Computed values

formula  symmetry  case  functional  remark  result
formation of Al(N(CH3)2)(Cp)* and N(CH3)2* from Al(N(CH3)2)2(Cp)* on RhAl(110) terminated by both Al and Rh atoms  -  -  r²SCAN+rVV10//rev-vdW-DF2  the same calculation in rev-vdW-DF2 missed its lab check  activation energy (Ea) relative to the adsorbed reactant state 1.11 eV; transition-state energy referenced to the vapour-phase reactant -2.25 eV
bare Si(100), with buckled dimers (p(2×2))  -  surface Si atom (bonded to H and 3 Si; 0.3 Å below the adsorbate-free surface's top heavy atom) beside reacted trisilylamine (split into H8NSi3 (on Si) and H (on Si)), coverage 0.85 per nm²  PBEsol ΔSCF on r²SCAN+rVV10 geometries  its lab check passed, but had no case like this; other products may be lower  Si 2p3/2 core-electron binding energy (CEBE) from the adsorbate-free substrate's vacuum level on a scale anchored to one measured line 104.42 eV; silicon 2p3/2 core-electron binding energy shift (ΔCEBE) from the same level in the substrate 0.08 eV
InGaZnO4 in the amorphous state  -  O atom (bonded to 2 In and 2 Zn; 3.55 Å from the defect) at interstitial H (charge -1; as a hydroxyl; nearest metals Ga at 2.2 Å, Ga at 2.5 Å, Ga at 2.7 Å, Zn at 2.8 Å and In at 3.0 Å)  LAK on r²SCAN geometries  such values missed their lab check; a learned potential made the glass; metals trap two of the electrons, and in HSE06 such forms are almost never as stable as charge +1; includes a lasting rearrangement of the glass  NQCC C_Q for ¹⁷O 1.48 MHz
free-standing (001) slab of polar orthorhombic (Pca21) HfO2 with 8 cation layers  -  polar axis c, with 2 × (O replaced by 2 F) on each face per 26 Å² cell, faces named by its polarization as cut  r²SCAN+rVV10  not checked against measurements; the film left that phase as it relaxed, and what it became depends on the search  ⟨M–F⟩ bond length of 2-coordinated F at the negative polar (P⁻) termination 2.10 Å; avg. F Bader charge (bound to 2 cations, negative polar face) -0.74 e; ⟨M–O⟩ bond length of 3-coordinated O at the negative polar (P⁻) termination 2.06 Å; avg. O Bader charge (bound to 3 cations, negative polar face) -1.28 e
alpha-quartz silica  P3_221  (As_Si + N_O) complex, charge -1, spin 1/2, about C1 symmetry, nucleus: N with 1 Si at 1.64 Å and 1 As at 1.70 Å, part of the defect, 1.7 Å from the atom with the most spin  DD-PBE0 on HSE06 geometries  this charge is never the stable one  isotropic ¹⁴N hfcc 8.65 MHz; axial part b of the ¹⁴N hyperfine interaction (A∥ = a_iso + 2b) 5.94 MHz; quadrupolar coupling constant CQ for nitrogen-14 3.14 MHz; net spin within the atom's Voronoi cell 0.093 electrons
gaseous SiHFCl2  -  name: dichlorofluorosilane  ωB97X-D3(BJ)  -  q_Hirshfeld(Si) 0.43 e; q_Hirshfeld(H) -0.05 e; q_Hirshfeld(F) -0.19 e; Hirshfeld charge on each Cl atom -0.10 e
In2O3 in the amorphous state  -  O atom (bonded to 4 In; 3.83 Å from the defect) at an O vacancy holding two H (charge +2; as one H on metal and a hydroxyl; the missing O was bonded to 4 In; nearest metals In at 2.1 Å, In at 2.5 Å, In at 2.8 Å, In at 2.9 Å and In at 3.5 Å)  LAK on r²SCAN geometries  such values missed their lab check; a learned potential made the glass  NQCC C_Q for ¹⁷O -1.53 MHz
GeO2 in the amorphous state  -  reaction Ge-O + HF → Ge-F + H-O of one molecule with one Ge-O bond, at one 1.76 Å bond picked as typical, with the attacked Ge bonded to O at 1.74, O at 1.76, O at 1.76 and O at 1.77 Å, and the leaving O to 2 Ge at an angle of 126° to the bond, in the product  r²SCAN+rVV10  a learned potential made the glass; the attacked bond doesn't fully break  net atomic charge on the attacked Ge (Bader) 2.57 e; Bader charge on the leaving O atom -1.27 e; Bader charge on the F atom of the molecule -0.75 e; net Bader charge on the transferring H 0.67 e